the reaction MoI2* → MoI* + I* on Si-terminated Mo5Si3(110) / r²SCAN+rVV10//rev-vdW-DF2 (remark: this method puts whole depositions too far uphill) / surface reaction energy ΔE, each adsorbate in its own cell: 0.64 eV
polar orthorhombic (Pca21) Hf0.5Zr0.5O2 with Ba on 3.12% of the cation sites and compensating vacancies on 1.56% of the O sites, clamped to the polar phase's (001) plane at +3% biaxial strain, in its own lowest orientation, one quasi-random Zr16Hf15BaO63 cell / HSE06 on r²SCAN+rVV10 geometries (remark: not checked against measurements) / energy relative to the polar orthorhombic Pca2_1 film: -24.6 meV per formula unit
a bilayer of GaSe-type Ga2SSe (S-Ga-Ga-Se from the bottom) on GaS in AbbA AbbA stacking, sites lettered from the bottom, anions in capitals, strained to a common lattice / HSE06-D3(BJ) on r²SCAN+rVV10 geometries (remark: not checked against measurements; sensitive to the layer spacing, which this method didn't relax) / ΔE_stack w.r.t. AbbA BccB: 94.56 meV per unit cell
amorphous phase of In-Ga-Zn-O with 1:4:1 cation stoichiometry, Ga atom (bonded to 4 O; 3.17 Å from the defect) at an O vacancy (charge 0; the missing O was bonded to 1 Ga and 2 Zn; nearest metals Zn at 1.5 Å, Ga at 1.7 Å, Zn at 1.9 Å, Ga at 3.2 Å and In at 3.6 Å) / r2SCAN (remark: not checked against measurements; a learned potential made the glass; includes a lasting rearrangement of the glass; with the core hole its sign may differ) / initial-state gallium 1s core-electron binding energy minus its mean value in the film without defects: 0.09 eV / initial-state Ga 1s core-level binding energy shift relative to the same atom in the defect-free structure: 0.08 eV
anatase O₂Ti (space group I4₁/amd, #141), interstitial hafnium (Hfᵢ) diffusion, path: the lowest for long-range travel, charge +4 / PBEsol (remark: not checked against measurements) / lowest eigenvalue of the saddle-point elastic dipole tensor relative to the orientation-averaged ground state (positive for lattice expansion): -12.6 eV / intermediate principal component of the activation elastic dipole, saddle point minus orientation-averaged ground state (positive if it expands the crystal): -2.2 eV / largest principal value of the saddle-point elastic dipole tensor relative to the orientationally averaged ground-state dipole tensor (positive for lattice expansion): 5.3 eV
CH₃O(ads) → CH₃(ads) + O(ads) on Al-terminated Ni₂Al₃(101̄1) / RPBE//rev-vdW-DF2 (remark: not checked against measurements) / surface reaction energy ΔE, each adsorbate in its own cell: -1.45 eV
gas-phase dissociation Se(NEt2)(OH) → Se(OH) + NEt2 / PBE0-D3(BJ)//ωB97X-D3(BJ) (remark: not checked against measurements) / bond dissociation energy D_0: 2.15 eV
Al_4/ML-MoTe₂ (ML = monolayer), lowest form found, unreacted with the surface / r²SCAN+rVV10 in VASP (remark: this method missed its lab check) / per-atom atomisation energy of the adsorbed cluster into gas-phase atoms, leaving the clean slab: 2.15 eV
zinc-blende SeZn, (V_Se + N_Se) complex, charge -1, Cs symmetry / PBEsol at r²SCAN's lattice (remark: the structure may be metastable in r2SCAN) / average distance between the defect N and its 4 neighbouring Zn atoms in a supercell of 64 lattice sites sampled at a single k-point: 1.964 Å
V-doped SiGe (F-43m, 7.3×10²⁰ cm⁻³, 3.12% of Ge sites substituted), ordered alloy, periodic array of neutral dopants, at the undoped r2SCAN lattice, no spin-orbit coupling / HSE06 on r²SCAN geometries (remark: not checked against measurements) / no. of itinerant holes per dopant atom: 1 / theoretical band gap Eg of the undoped host: 1.091 eV
monoclinic HfO₂ (space group P2₁/c, #14), (Ti_Hf + S_O) complex, charge -1, spin 1/2, on the O site with 3 Hf at a mean 2.08 Å, about C1 symmetry, nucleus: Hf with 7 O at 2.04 to 2.25 Å, 3.24 Å from the atom with the most spin / DD-PBE0 on HSE06 geometries (remark: hardly checked against measurements for such a metal; the isotropic part lacks core polarization) / ¹⁷⁷Hf Fermi contact hyperfine interaction: 8.42 MHz / ¹⁷⁷Hf anisotropic hyperfine parameter b (A∥ = a + 2b): -0.26 MHz
γ-InSe (R3m) with Cl on 6.25% of the Se sites (1.1×10²¹ cm⁻³), bulk layered crystal, periodic array of neutral dopants, site beside 3 In (in its layer's upper half, along z), at the undoped r2SCAN+rVV10 lattice, no spin-orbit coupling / r²SCAN on r²SCAN+rVV10 geometries (remark: the same calculation in HSE06 missed its lab check) / theoretical ΔEg (undoped host, same electron density, jellium background): -0.010 eV
third transition state in the aqueous cleavage of the Si-N bond of Si(NHSiH3)2(NH2)-NHSiH3 (a cluster model of silicon nitride) by OH⁻ with N(CH3)4⁺, 3 further explicit waters, etchant at 1 mol/L, its parts already together, associative path; at this point: Si-N breaks / B3LYP-D4/C-PCM / Si-N bond distance (bond to the leaving group): 2.360 Å / magnitude of the unstable-mode frequency: 70 cm^-1
interstitial O near the Si(001)/HfO₂ interface, 0.6 Å into the Si from interface 2, the lower (001) face of Si against HfO2, bonded to 2 Si at charge 0, bonded to 1 Hf + 1 Si at charge -2 / HSE06 (remark: one site in one model; its rebonding leaves an atom further out short of a bond; its depth differs with its charge) / M_tot (spin) for charge state -2: 0.00 μ_B / minimum bond length at the O atom (O–Si bond), charge state -2: 1.638 Å / partial charge of the oxygen atom from intrinsic atomic orbitals, charge state -2: -0.86 e
clean Al(111), surface Al atom (bonded to 8 Al, and to W of the adsorbate; 0.1 Å below the adsorbate-free surface's top heavy atom) beside the adsorbed product of the step WCl4* → WCl3* + Cl* (earlier: WCl5 dissociates at its bond to Cl), coverage 0.91 per nm² / r²SCAN ΔSCF on r²SCAN+rVV10 geometries (remark: its lab check passed, but had no case like this; the product may have lower forms) / Al 2p3/2 binding energy (referenced to the Fermi level, calibrated to one measured line): 72.24 eV / Al 2p3/2 chemical shift referenced to the substrate's own Al 2p3/2 line: -0.41 eV / initial-state Al 2p3/2 chemical shift referenced to the substrate signal: -0.50 eV / final-state component of the Al 2p3/2 CLS (referenced to the substrate line): 0.09 eV
hydroxylated wurtzite ZnO(0001) (5.6 bridging OH/nm²), surface O atom (bonded to H and 2 Zn; 0.2 Å above the adsorbate-free surface's top heavy atom) beside the adsorbed product of the step O-GaMe2* + H2O → O-GaMe(OH)* + CH4 (earlier: GaMe3 binds at O-H and loses Me as CH4), coverage 0.92 per nm² / r²SCAN ΔSCF on r²SCAN+rVV10 geometries (remark: its lab check passed, but had no case like this; the slab has an unscreened polarization field; the slab's own field lowers the top's lines by roughly 0.2 eV against the substrate's; the product may have lower forms) / O 1s core-level binding energy (CLBE, from the surface's pre-adsorption vacuum level, aligned to one measured peak): 534.50 eV / O 1s chemical shift referenced to the substrate's own O 1s line: 1.23 eV / initial-state O 1s chemical shift referenced to the substrate signal: 0.19 eV
gaseous PMe2(OtBu), name: (tert-butoxy)dimethylphosphine / G0W0@ωB97X-D3(BJ)//ωB97X-D3(BJ) / binding energy of occupied level 7, counted from the highest, with levels of like energy grouped: 13.2 eV / binding energy of occupied level 8, counted from the highest, with levels of like energy grouped: 13.9 eV / binding energy of occupied level 9, counted from the highest, with levels of like energy grouped: 14.1 eV / binding energy of occupied level 10, counted from the highest, with levels of like energy grouped: 14.5 eV / binding energy of occupied level 11, counted from the highest, with levels of like energy grouped: 14.8 eV / binding energy of occupied level 12, counted from the highest, with levels of like energy grouped: 15.5 eV
alpha-quartz O₂Si (space group P3₂21, #154), (Zr_Si + Ga_Si) complex, charge 0, spin 1/2, about C1 symmetry, nucleus: Si with 4 O at 1.61 to 1.63 Å, 3.21 Å from the atom with the most spin / PBEsol on HSE06 geometries (remark: HSE06, which gave the structure, may spread the hole too far; the isotropic part lacks core polarization) / Si-29 contact hyperfine constant: 0.68 MHz / ²⁹Si anisotropic hyperfine parameter b (with A∥ = a + 2b): -0.36 MHz
reaction SiH3CH3* → SiH2CH3* + H* on Si-terminated IrSi(011) (axes b < a < c) precovered with 8.9 CH3 per nm², 1.57 nm² cell / r²SCAN+rVV10//rev-vdW-DF2 (remark: the same calculation in rev-vdW-DF2 missed its lab check on clean surfaces' barriers; the layer has a lower arrangement that the search missed; counts from the reactant's rearranged layer; the top may be too high, as its layer is in a higher form than the reactant's) / Ea of the reverse step, with the products adsorbed apart as the reference: 3.29 eV / ETS relative to the gas-phase reactant: 1.72 eV
B1 MgO, (Na_Mg + N_O) complex, charge +1, spin 1/2, about Cs symmetry, nucleus: O with 6 Mg at 2.09 to 2.17 Å, 2.7 Å from the atom with the most spin, mean of 2 alike / DD-PBE0 on HSE06 geometries (remark: this charge is never the stable one; the sign means little, as η is near 1) / ¹⁷O CQ: 0.78 MHz
amorphous Al2SiO5, one Kr atom, at one cell's bottleneck, in a ring of 3 Al, 3 Si and 6 O atoms, centred 2.19 Å from the nearest atom of the undisturbed glass, closest contact Kr to O 2.56 Å / PBE0-D3(BJ) on r²SCAN+rVV10 geometries (remark: not checked against measurements; a learned potential made the glass; bonds of the glass change; counted from a lower form of the glass) / migration energy Em (deepest site to the peak of the lowest-barrier path across the glass): 2.38 eV
4H-CSi, (Ti_Si + F_C) complex, 4H polytype, charge 0, spin 1/2, on the hexagonal site of Si and the quasi-cubic site of C, about Cs symmetry, nucleus: Si with 4 C at 1.86 to 1.91 Å, 3.09 Å from the atom with the most spin, mean of 2 alike / DD-PBE0 on HSE06 geometries (remark: the isotropic part lacks core polarization) / Si-29 contact hyperfine constant: -7.96 MHz / ²⁹Si anisotropic hyperfine parameter b (with A∥ = a + 2b): 0.35 MHz
gaseous YHEt2, name: diethylhydridoyttrium / binary-encounter-Bethe (BEB) theory on G0W0 levels//ωB97X-D3(BJ) (remark: not checked against measurements) / total electron-impact ionization cross section at 70 eV: 18.6 Å² / total electron-impact ionization cross section at 100 eV: 17.7 Å² / total electron-impact ionization cross section at 200 eV: 13.6 Å² / total electron-impact ionization cross section at 500 eV: 7.80 Å² / total electron-impact ionization cross section at 1000 eV: 4.68 Å²
SiHCl2 adsorbed on Ru/Si-terminated CsCl-type RuSi(110) precovered with 3.1 PF3 per nm², 0.97 nm² cell / rev-vdW-DF2 / nearest surface Ru distance from adsorbate Cl: 2.61 Å / nearest surface Ru distance from adsorbate Si: 2.37 Å / maximum Cl-Si bond length within the adsorbate: 2.21 Å / Si–H bond length in the adsorbate: 1.49 Å